{"compound": "diamond (C)", "system": "yttrium substitutional, charge 0, spin 1/2, about Cs symmetry, nucleus: C with 3 C at 1.46 to 1.50 Å and 1 Y at 1.94 Å, with the most spin, mean of 2 alike", "method": "HSE06", "smallest-magnitude principal value of the ¹³C hyperfine tensor [MHz]": 10.0, "intermediate-magnitude principal value of the ¹³C hyperfine tensor [MHz]": 10.1, "largest-magnitude principal value of the ¹³C hyperfine tensor [MHz]": 134, "core contribution to A_iso(¹³C) [MHz]": -49.7}
{"compound": "4H-SiC", "system": "vanadium-for-silicon substitution complexed with antisite silicon on the carbon sublattice, 4H polytype, charge -1, spin 1, on the quasi-cubic site of C and the quasi-cubic site of Si, about C3v symmetry, nucleus: C with 4 Si at 1.87 to 1.89 Å, 3.99 Å from the atom with the most spin, mean of 6 alike", "method": "HSE06", "smallest-magnitude principal value of the ¹³C hyperfine tensor [MHz]": 3.40, "intermediate-magnitude principal value of the ¹³C hyperfine tensor [MHz]": 3.59, "largest-magnitude principal value of the ¹³C hyperfine tensor [MHz]": 5.01, "core contribution to A_iso(¹³C) [MHz]": -0.25}